## ordered ZnSe$_{0.25}$Te$_{0.75}$ in Amm2, #38
DFT-r2SCAN results
ΔH$_{f}$: -0.61 eV per atom

## La4NiGa3 in Pmm2
PET-OMat-S (machine-learned potential) results
ΔH$_{f}$: -0.51 eV per atom

## Sn$_{7}$C in Pm, #6
DFT-PBEsol results
ΔH$_{f}$: 0.39 eV per atom

## CrGe$_{2}$ in I4/mmm, #139
LAK results
ΔH$_{f}$: 0.37 eV per atom

## CsFeF$_{6}$ in R$\bar{3}$m, #166
DFT-PBEsol results
ΔH$_{f}$: -2.21 eV per atom

## CaPd$_{2}$Zn$_{2}$ in I4/mmm, #139
DFT (LDA) results
ΔH$_{f}$: -0.53 eV per atom

## Li$_{2}$InRhO$_{4}$ in P2/m, #10
DFT-PBEsol results
ΔH$_{f}$: -1.51 eV per atom

## ordered HfTa$_{0.5}$Nb$_{0.5}$C$_{2}$ in Pmm2, #25
vdW-DF3-opt1 results
ΔH$_{f}$: -0.90 eV per atom

## La$_{2}$GaSn in Amm2, #38
SevenNet-l3i5 (machine-learned potential) results
ΔH$_{f}$: -0.73 eV per atom

## ordered LiCdP$_{0.5}$As$_{0.5}$ in R3m, #160
DFT-r2SCAN results
ΔH$_{f}$: -0.59 eV per atom

## Zn6InSn in P-6m2
r2SCAN+D3(BJ) results
ΔH$_{f}$: 0.18 eV per atom

## CaYSe2 in P4/mmm
DFT-PBEsol results
ΔH$_{f}$: -1.94 eV per atom